| Compound | Space group | Case | Functional | Result |
|---|---|---|---|---|
| CsAu2As | No. 63 | - | r2SCAN | formation energy from the elements -0.45 eV atom⁻¹ |
| CeMn4Al8 | No. 139 | - | r2SCAN | formation energy from the elements -0.35 eV atom⁻¹ |
| dicesium chromium tetrachloride | No. 64 | - | PBE | mean atomic volume 33.4 A^3/atom |
| UFe2Si2 | I4/mmm | no spin | r2SCAN | incompressibility 197 GPa |
| Ca2Ir3Al | P63/mmc | - | r2SCAN | crystal density 10.68 g/cm3; formation energy ΔE_cp relative to the most competing phases -4 meV atom⁻¹; Fermi-level density of states 0.53 per eV per atom |
| Rb2CoCrS4 | No. 5 | - | r2SCAN | mean atomic volume 26.7 A^3/atom |
| strontium thioaluminate | No. 82 | - | PBE | crystal density 2.57 g/cm3; formation energy ΔE_cp relative to the most competing phases 54 meV atom⁻¹; cohesive energy per atom 4.38 eV atom⁻¹ |
| CsFeGeO4 | No. 9 | - | r²SCAN+U | calculated bandgap 3.42 eV |